Computed values

Formula, System, Theory, Bader charge of Hf (one atom 4.4 Å from the defect's centre) [e], Bader charge of O (one atom 5.8 Å from the defect's centre) [e]
baddeleyite-type HfO2, "Ta_Hf–Ba_Hf pair, charge state -1", r2SCAN meta-GGA, 2.64, -1.28